First-principles data

The (101) surface of SrCa2Au3 (P4/mmm) (3.4 Å film) was studied in PBEsol, where its E_vac − EF equals 3.05 eV.
The (101̄0) face of Hf₃Pd₂In₃ (P6̄2m, no. 189) (film 6.4 angstroms in thickness) was studied in r²SCAN, where its N(E) within ~0.2 eV of EF equals 0.810 states/eV per atom.
The (010) surface of LaScNiS3 (P21/m) (7.5 Å film) was studied in r2SCAN+rVV10, where its surface formation energy equals 1.15 J m⁻².
Within HISS, the point defect Ir_{Co}⁰ (next to 12 Co) in IrCo₇ (Fm3̄m, no. 225) (32-atom host supercell) (remark: doubtful) is found to have a cell spin magnetic moment of 60.85 μ_B.
Ag₂ZnZrSe₄ (Fmm2, no. 42) was studied in PET-OMat-S (machine-learned potential), where its mean atomic volume equals 27.0 Å3/atom.
Within DD-r2SCANH, the point defect In_{Sn} in SnGeS₂Se₂ (P2₁/m, no. 11) (1-in-4 replacement) (remark: doubtful) is found to have a theoretical largest eigenvalue gap in the neighborhood of the Fermi level of 0.402 eV and a cell spin magnetic moment of 1 μ_B.
The (101̄1) face of V₂WMo₂ (R3̄m, no. 166) (film 10.8 angstroms in thickness) was studied in r2SCAN+rVV10, where its theoretical band gap equals 0.00 eV.
In experiments on undoped SiSe2 (phase not stated), the band gap is 2.4 eV. The point defect Ir_{Si} (site 2 of 2) in SiSe₂ (P2₁/c, no. 14) (1-in-8 replacement) was studied in BEEF-vdW (remark: doubtful), where its theoretical largest eigenvalue gap in the neighborhood of the Fermi level equals 0.443 eV.
Within r2SCAN+D3(BJ), a sheet of Hf3Zr2S4Se6 (Cm) (2 layers) (remark: doubtful) is found to have an E_vac − E_VBM of 6.10 eV.
Within r²SCAN, the point defect V_{Te}⁰ in La₄SbAs₂Te (P2/m, no. 10) (32-atom host supercell) is found to have a N(E) within ~0.4 eV of EF of 0.414 states/eV per atom.
The (11-20) surface of Ga2PSb (P3m1) (10.2 Å film) was studied in HSE06, where its theoretical minimum direct band gap equals 1.480 eV.
Within PBEsol, the (0001) surface of NbNi3 (R-3m) (6.4 Å film) is found to have a N(E) within ~0.2 eV of EF of 0.654 states/eV per atom.
The (11-20) surface of Ti2PBi (P63/mmc) (7.3 Å film) was studied in PBEsol, where its N(E) within ~0.2 eV of EF equals 0.749 states/eV per atom.
Within vdW-DF3-opt2, a neutral Mn vacancy (12-fold site) in TiMn12 (C2/m) (26-atom cell, Ti-rich) (remark: doubtful: it includes the strain energy of another functional's geometry) is found to have an energy of formation of 1.71 eV.
Within mBEEF, the (100) face of Co₂NiAl (I4̄m2, no. 119) (film 7.3 angstroms in thickness) (remark: doubtful) is found to have an E_vac − EF of 4.70 eV.
The (110) face of Sc₂RuSn (P4/mmm, no. 123) (film 4.5 angstroms in thickness) was studied in vdW-DF-cx (remark: doubtful: it includes the strain energy of another functional's geometry), where its surface formation energy equals 1.52 J m⁻².